Calculations on tetragonal La<sub>2</sub>PtPd<sub>3</sub>Al<sub>4</sub> (P-4m2) with r²SCAN yield a lattice constant a of 4.389 Å and a lattice constant c of 10.21 Å.

Calculations on substitutional arsenic on the selenium site (As<sub>Se</sub>) in rhombohedral Ag<sub>3</sub>TeSe<sub>3</sub>Br (R3m) (1 in 12) with r²SCAN yield a lattice constant a of 8.152 Å, a lattice constant c of 11.93 Å, a mean distance from the doped site to its 4 nearest neighbours of 2.558 Å and a change in volume per atom of -0.446 %.

Calculations on tetragonal Sc<sub>2</sub>FeAl<sub>4</sub>Si<sub>2</sub> (I4/mmm) with r²SCAN yield a lattice constant a of 3.985 Å and a lattice constant c of 18.75 Å.

With HSE06+D3, we obtain for trigonal boron monoselenide (BSe) (P-3m1) a lattice constant a of 3.234 Å, a lattice constant c of 7.326 Å, a density of 4.493 g/cm³, a mean distance to the nearest neighbour of 1.881 Å and a mean spacing of the layers of 7.326 Å.